{"formula": "Sn-substituted rutile TiO2 (2 Sn_Ti per 8-f.u. cell)", "case": "single SQS, zero stress, space group P1, ideal rutile axes with a ≤ b", "xc": "PBEsol", "remark": "not checked against measurements", "lattice constant a [Å]": 4.644, "lattice constant b [Å]": 4.647, "lattice constant c [Å]": 3.011, "volume per formula unit [Å³]": 32.49}
{"formula": "wurtzite AlN with Be on 25% of the cation sites and Ge on 25% of the cation sites", "case": "stress-free, one quasi-random Al24Be12Ge12N48 cell", "xc": "PBEsol", "remark": "not checked against measurements", "lattice constant a [Å]": 3.049, "lattice constant c [Å]": 4.925}
{"formula": "planar-constrained hexagonal h-GaN with 33.3% of the cations replaced by Y", "case": "ε_xx = ε_yy = 0% referred to the wurtzite phase's (0001) plane, one SQS realization, Ga32Y16N48", "xc": "LDA", "remark": "not checked against measurements", "lattice constant a [Å]": 3.367, "lattice constant c [Å]": 5.085}
{"formula": "planar-constrained hexagonal h-GaN with 16.7% of the cations replaced by Sc", "case": "ε_xx = ε_yy = +3% referred to the wurtzite phase's (0001) plane, one SQS realization, Ga40Sc8N48", "xc": "r2SCAN+rVV10", "remark": "not checked against measurements", "lattice constant a [Å]": 3.332, "lattice constant c [Å]": 4.697}
{"formula": "rhombohedral Ag4 Sb2 Sr1", "sg": "R-3m", "xc": "r2SCAN", "lattice constant a (hexagonal axes) [Å]": 4.752, "lattice constant c (hexagonal axes) [Å]": 25.328}
{"formula": "Mg and Hf co-doped wurtzite AlN (25% and 25% of cation sites, respectively)", "case": "no applied stress, one SQS realization with cell contents Al24Mg12Hf12N48", "xc": "LDA", "remark": "not checked against measurements", "lattice constant a [Å]": 3.310, "lattice constant c [Å]": 4.895}
{"formula": "zincblende GaN with 33.3% Sc cation substitution", "case": "no applied stress, one SQS realization with cell contents Ga32Sc16N48", "xc": "r2SCAN+rVV10", "lattice constant a [Å]": 4.614}
{"formula": "AlN in the NaCl (B1) structure containing 16.7% zinc and 16.7% hafnium on the metal sites", "case": "no applied stress, one SQS realization with cell contents Al32Zn8Hf8N48", "xc": "r2SCAN", "remark": "not checked against measurements", "lattice constant a [Å]": 4.205}